Simulation summary

## Mg3Hg4Se7 [R3m, #160], R3m-type order, 29% pairs of dissimilar atoms
B3LYP+SOC results
remark: doubtful: it includes the strain energy of another functional's geometry
total energy minus that of the R3m configuration in which 14% of pairs are unlike: 0.667 meV atom⁻¹